Simulation summary

W on In's site near the interface of amorphous Al2O3 on bixbyite In2O3(001) (3.7 Å into the bixbyite In2O3 from interface 1) was studied in HSE (remark: one site in one model; shallow levels aren't counted), where its most stable charge state for E_F at the bixbyite In2O3 VBM equals 3 e and its lowest-energy charge state when the Fermi level lies at the conduction band edge of bixbyite In2O3 equals 2 e.